formula  symmetry  system  functional  result
Nb1 O4 Ru1  #109  (110) face, d_slab = 7.2 Å  DFT (PBEsol)  total magnetic moment per atom 0.10 Bohr magnetons per atom
Ag3 Cu2 Li1 P2 S8  #5  -  PET-OMat-S+D3(BJ) (machine-learned potential)  speed of sound (shear waves, polycrystal) 2.069 km/s; θ_D from the mean sound velocity 261.0 K